Computed values

trigonal GaSnS₃ in P3̄1m by G₀W₀@r2SCAN (with r2SCAN's spin-orbit coupling added) → calculated least direct gap by G0W0 with spin-orbit coupling 1.63 eV, calculated excess of the least direct gap over the band gap by G0W0 with spin-orbit coupling 0.77 eV